Formula & Symmetry & System & Functional & Result \\
\hline
molybdenum nickel carbide Mo$_{4}$NiC$_{2}$ & I4/mmm, No. 139 & (001)-oriented surface, slab: large & RPBE & adsorption energy of H by RPBE 0.24 eV; adsorption energy of CO by RPBE -0.97 eV; adsorption energy of H less that of CO by RPBE 1.21 eV \\
CuMoO$_{4}$-III & - & - & r2SCAN+U+rVV10 & density 5.65 g/cm³; energy above competing phases -33 meV/atom \\
SrSn2Bi & R-3m & - & r²SCAN & formation energy -0.4 eV per atom \\
B1 Ni6 Si2 & P$\bar{6}$2m, No. 189 & (11$\bar{2}$1)-oriented surface & RPBE & adsorption energy of C by RPBE 2.13 eV \\
NaCdAlS3 & Cc & - & HSE & calculated band gap 3.8 eV \\
Li2 Na4 O10 S2 & I4/mmm, No. 139 & - & HSE & calculated least direct gap 5.25 eV \\
GaSeBr & P3m1 & - & r2SCAN+D4 & barrier to sliding 0.84 meV/Å² \\
Ti$_{2}$CoAl$_{3}$ intermetallic & Pmm2, No. 25 & - & r²SCAN & formation energy -0.5 eV per atom \\
barium palladium selenide Ba$_{2}$PdSe$_{3}$ & Immm, No. 71 & - & HSE & volume 30 Å³ per atom \\
mercury indium selenide HgIn$_{14}$Se$_{14}$ & R3, No. 146 & - & GGA-PBEsol & shear modulus 9 GPa; Young's modulus 23 GPa \\
yttrium zirconium nitride YZr$_{2}$N$_{5}$ & P4/mmm, No. 123 & - & r²SCAN & net magnetic moment 0.0 μB per atom \\
eulytine (Bi$_{4}$Si$_{3}$O$_{12}$) & - & neutral O vacancy defect & r²SCAN & change of the net moment by a vacancy 0.00 μB \\